{"formula": "K3PtH5", "sg": "P4/mbm, No. 127", "case": "point defect Au_Pt, substituted fraction x = 1/4", "xc": "AM05", "remark": "doubtful: it includes the strain energy of another functional's geometry", "substitution energy [eV]": 2.3}
{"formula": "PdCuAl2", "sg": "P4/mmm", "case": "Pt substituting for Cu, 1 in 8", "xc": "GAM", "remark": "doubtful: it includes the strain energy of another functional's geometry", "substitution energy [eV]": -1.4}
{"formula": "HfPt2NiSi4", "sg": "Pm, No. 6", "case": "point defect Ge_Si (next to 2 Ni), substituted fraction x = 1/16", "xc": "MACE-MPA-0 (machine-learned potential)", "substitution energy [eV]": 0.4}
{"formula": "perovskite YGaO3", "case": "point defect S_O (4-fold site), substituted fraction x = 1/24", "xc": "vdW-DF-cx", "remark": "doubtful: it includes the strain energy of another functional's geometry", "substitution energy [eV]": 4.3}
{"formula": "InAl2P2Sb", "sg": "Cm", "case": "N substituting for P (next to 3 Al and 1 In), 1 in 12", "xc": "HSE06 hybrid DFT", "remark": "doubtful: it includes the strain energy of another functional's geometry", "substitution energy [eV]": 0.8}
{"formula": "delafossite CuInO2", "sg": "R-3m", "case": "Be substituting for In, 1 in 7", "xc": "AM05", "remark": "doubtful: it includes the strain energy of another functional's geometry", "substitution energy [eV]": -0.1}
{"formula": "Ti3RhZn2", "sg": "P4mm, No. 99", "case": "point defect Hg_Zn (next to 1 Rh, 9 Ti and 4 Zn), substituted fraction x = 1/8", "xc": "optB86b-vdW", "remark": "doubtful: it includes the strain energy of another functional's geometry", "substitution energy [eV]": 0.4}
{"formula": "Hf4Ti2Al3C3", "sg": "C2/c, No. 15", "case": "point defect N_C (site 2 of 2), substituted fraction x = 1/6", "xc": "r²SCAN-L", "remark": "doubtful: it includes the strain energy of another functional's geometry", "substitution energy [eV]": -1.8}